With SevenNet-0+D3(BJ) (machine-learned potential), we obtain for GeSiO4 in Cmmm an E − E(P-421m ordering) of -0.444 meV per atom.